Calculated properties

According to r2SCAN, CoFeB$_2$ [No. 26] (remark: the magnetic order is undecided) has a largest atomic moment of 1.76 μB, a magnetisation of 0.00 T, a size of the spin polarisation at Fermi level of 0.00 % and a lead of parallel spins over the best other order of -3 meV per magnetic atom.